nickel copper zinc boride (Ni₃Cu₃Zn₂B) (space group P6̄2m, No. 189) by r2SCAN => volume 10.8 Å³/atom
Mg-Au compound Mg₂Au₃ (space group I4/mmm, No. 139) by r2SCAN => volume 17.5 Å³/atom
yttrium telluride (Y₂Te₃) (space group R3̄m, No. 166) by r2SCAN+rVV10 => volume 34.6 Å³/atom
cesium promethium erbium telluride (Cs₃Pm₂ErTe₆) (space group C2/m, No. 12) by r2SCAN+rVV10 => volume 39.7 Å³/atom
FrClF₃ (space group I4/mmm, No. 139) by r2SCAN => volume 21.4 Å³/atom
indium iridium selenide (InIrSe₃) (space group P3, No. 143) by r2SCAN => volume 23.9 Å³/atom
EuCuScSeS2 (space group Cmcm) by r2SCAN => volume 20.8 Å³/atom
Rb3Zn2PdF9 (space group P-3m1) by r2SCAN => volume 14.5 Å³/atom
strontium copper gold oxide (SrCu₄Au₃O₁₂) (space group Im3̄, No. 204) by r2SCAN => volume 10.5 Å³/atom
CsHI₃ (space group P1̄, No. 2) by r2SCAN+rVV10 => volume 40.6 Å³/atom
sodium thallium lead chloride (NaTlPbCl₆) (space group P3̄1c, No. 163) by r2SCAN+rVV10 => volume 27.9 Å³/atom
actinium scandium plutonium oxide (AcScPuO₆) (space group P3̄1c, No. 163) by r2SCAN+U => volume 15.7 Å³/atom
ordered RbSe₀.₅S₀.₅ (space group Cmcm, No. 63) by r2SCAN+rVV10 => volume 33.7 Å³/atom
Pt-Cu-Zn compound Pt₄CuZn (space group P4/mmm, No. 123) by r2SCAN => volume 14.3 Å³/atom
La3Ag2Zn2Si4 (space group Immm) by r2SCAN => volume 21.2 Å³/atom
TiVCAs (space group P-6m2) by r2SCAN => volume 12.5 Å³/atom